When VMoNi10 (P-1) is calculated with r2SCAN, the Mo–neighbour distance averaged over the 12 closest atoms is 2.502 Å.
We ran PBEsol on monoclinic intermetallic MoW₂Mn₆Pt₃ (C2/m, monoclinic) and found that its Mo–neighbour distance averaged over the 12 closest atoms is 2.632 Å and its W–neighbour distance averaged over the 12 closest atoms is 2.635 Å.
When NbMo2Al9 (Fmmm) is calculated with r2SCAN, the Mo–neighbour distance averaged over the 12 closest atoms is 2.780 Å.